DFT results

HSE06 gives Zn at the In position (4-fold site) in In2Ga2N3As in R3m, rhombohedral (1-in-8 replacement) a DOS within ~0.4 eV of E_F of 0.051 states/eV per atom.
rVV10 gives V3Cr2Al2 in R-3m, rhombohedral a DOS within ~0.4 eV of E_F of 1.004 states/eV per atom, a DOS spin polarization near E_F of 5.76 % and a max. atomic spin moment m_s of 1.034 μ_B.
PBEsol gives In at the Pd position in TiPt9Pd2 in P4/mmm, tetragonal (1-in-4 replacement) a DOS within ~0.4 eV of E_F of 0.999 states/eV per atom.
BEEF-vdW gives a neutral Sn vacancy in Y2Cu2GeSn in P3m1, trigonal (supercell of 24 atoms) a DOS within ~0.4 eV of E_F of 0.394 states/eV per atom.
r2SCAN gives Ru at the Fe position (14-fold site) in NbV4Fe5 in P4/mmm, tetragonal (1-in-20 replacement) (remark: doubtful) a DOS within ~0.4 eV of E_F of 0.896 states/eV per atom, a DOS spin polarization near E_F of 17.53 %, a net spin magnetization integrated over the cell of 18.14 μ_B and a max. atomic spin moment m_s of 2.455 μ_B.
r2SCAN+D3(BJ)+SOC gives MoP2 in Cmc2_1, orthorhombic a DOS within ~0.4 eV of E_F of 0.161 states/eV per atom.
TM predicts that Cd at the Ir position in NbIr in P4/mmm, tetragonal (1-in-16 replacement) has a DOS within ~0.4 eV of E_F of 0.757 states/eV per atom.
r2SCAN+SOC predicts that neutral antisite In on the Au sublattice in BaAuIn2Ge in I4mm, tetragonal (supercell of 25 atoms) has a DOS within ~0.4 eV of E_F of 0.293 states/eV per atom.
HSEsol gives Zr5In in P-62m, hexagonal a DOS within ~0.4 eV of E_F of 0.627 states/eV per atom.
r2SCAN+SOC gives Zn at the Au position (site 6 of 7) in Au13Cu2 in P-1, triclinic (1-in-26 replacement) a DOS within ~0.4 eV of E_F of 0.284 states/eV per atom.
BEEF-vdW predicts that La3PdIn11 in P4/mmm, tetragonal has a DOS within ~0.4 eV of E_F of 0.517 states/eV per atom.
r2SCAN+rVV10 predicts that a neutral C interstitial in TiNi2Al5 in I4/mmm, tetragonal (supercell of 32 atoms) has a DOS within ~0.4 eV of E_F of 0.301 states/eV per atom.
optPBE-vdW gives Ni4Au2Sn7 in C2/m, monoclinic a DOS within ~0.4 eV of E_F of 0.392 states/eV per atom.
HSE06 gives Y3PdAg2 in P4/mmm, tetragonal a DOS within ~0.4 eV of E_F of 0.593 states/eV per atom.
r2SCAN gives Zn substituting for Pd (site 3 of 4) in Pd20Te7 in R-3 (1 in 20) a DOS within ~0.4 eV of E_F of 0.415 states/eV per atom.
r2SCAN gives a neutral Fe vacancy (site 1 of 2) in Fe3RhSb8 in P2/m (24-atom cell) (remark: doubtful) a DOS within ~0.4 eV of E_F of 0.520 states/eV per atom, a DOS spin polarization near E_F of -16.03 %, a net spin magnetization integrated over the cell of 2.147 μ_B and a max. atomic spin moment m_s of 1.381 μ_B.